{"compound": "Mn2Hg2SeTe3", "space_group": "P3m1", "method": "r²SCAN", "remark": "not the ground state", "ρ_calc [g cm⁻³]": 6.241, "mean nearest-neighbour (NN) spacing [Å]": 2.725, "a-axis lattice constant [Å]": 4.510, "length of lattice vector c [Å]": 14.69, "mean bond length between the Mn site and its 4 nearest neighbours [Å]": 2.751}
{"compound": "CaCu2SiS4", "space_group": "I-42m", "method": "r²SCAN", "ρ_calc [g cm⁻³]": 3.428, "mean nearest-neighbour (NN) spacing [Å]": 2.257, "a-axis lattice constant [Å]": 5.875, "length of lattice vector c [Å]": 9.079, "mean bond length between the Ca site and its 4 nearest neighbours [Å]": 2.745}
{"compound": "W3HfSe4Te4", "space_group": "Pmm2", "method": "r2SCAN+rVV10", "ρ_calc [g cm⁻³]": 8.882, "mean nearest-neighbour (NN) spacing [Å]": 2.619, "a-axis lattice constant [Å]": 3.494, "unit-cell parameter b [Å]": 13.64, "length of lattice vector c [Å]": 6.105, "mean bond length between the Hf site and its 6 nearest neighbours [Å]": 2.707}
{"compound": "Al5N2As2Sb", "space_group": "R3m", "method": "r²SCAN", "ρ_calc [g cm⁻³]": 3.930, "mean nearest-neighbour (NN) spacing [Å]": 2.145, "a-axis lattice constant [Å]": 3.680, "length of lattice vector c [Å]": 46.98, "Al-site bond distance averaged over the first neighbor shell [Å]": 2.240}
{"compound": "HfGeO4", "space_group": "Pmn2_1", "method": "r²SCAN", "ρ_calc [g cm⁻³]": 7.988, "mean nearest-neighbour (NN) spacing [Å]": 1.936, "a-axis lattice constant [Å]": 3.072, "unit-cell parameter b [Å]": 9.275, "length of lattice vector c [Å]": 4.598, "mean bond length between the Hf site and its 6 nearest neighbours [Å]": 2.066}
{"compound": "Al3PAs2", "space_group": "P6_3mc", "method": "r²SCAN", "ρ_calc [g cm⁻³]": 3.280, "mean nearest-neighbour (NN) spacing [Å]": 2.415, "a-axis lattice constant [Å]": 3.958, "length of lattice vector c [Å]": 19.53, "mean bond length between the Al site and its 4 nearest neighbours [Å]": 2.430}
{"compound": "CsRb2Au3P2", "space_group": "R-3m", "method": "r²SCAN", "ρ_calc [g cm⁻³]": 6.607, "mean nearest-neighbour (NN) spacing [Å]": 2.836, "a-axis lattice constant [Å]": 6.424, "length of lattice vector c [Å]": 20.18, "mean bond length between the P site and its 3 nearest neighbours [Å]": 2.397}
{"compound": "As4Se4Br3Cl", "space_group": "Cm", "method": "r2SCAN+D3(BJ)", "ρ_calc [g cm⁻³]": 4.862, "mean nearest-neighbour (NN) spacing [Å]": 2.660, "a-axis lattice constant [Å]": 25.88, "unit-cell parameter b [Å]": 3.747, "length of lattice vector c [Å]": 6.483, "angle β between the conventional lattice vectors a and c [°]": 104.5}
{"compound": "BaSnO3", "space_group": "R-3", "method": "r²SCAN", "ρ_calc [g cm⁻³]": 6.240, "mean nearest-neighbour (NN) spacing [Å]": 2.175, "a-axis lattice constant [Å]": 5.690, "length of lattice vector c [Å]": 17.31, "mean bond length between the Sn site and its 6 nearest neighbours [Å]": 2.098, "measured": "BaSnO3 (cubic, Pm-3m): density = 7.24 g/cm³ (298 K)"}
{"compound": "ZrNb2N3", "space_group": "P4/nmm", "method": "r²SCAN", "ρ_calc [g cm⁻³]": 7.887, "mean nearest-neighbour (NN) spacing [Å]": 2.214, "a-axis lattice constant [Å]": 3.138, "length of lattice vector c [Å]": 13.64, "mean bond length between the Nb site and its 6 nearest neighbours [Å]": 2.241}
{"compound": "Hf4W", "space_group": "I4/m", "method": "r²SCAN", "ρ_calc [g cm⁻³]": 14.24, "mean nearest-neighbour (NN) spacing [Å]": 2.824, "a-axis lattice constant [Å]": 7.836, "length of lattice vector c [Å]": 3.410, "mean bond length between the Hf site and its 14 nearest neighbours [Å]": 3.231}
{"compound": "KNaBa2Br6", "space_group": "R3", "method": "HSE", "ρ_calc [g cm⁻³]": 3.363, "mean nearest-neighbour (NN) spacing [Å]": 3.108, "a-axis lattice constant [Å]": 8.079, "length of lattice vector c [Å]": 21.39, "mean bond length between the Ba site and its 6 nearest neighbours [Å]": 3.232}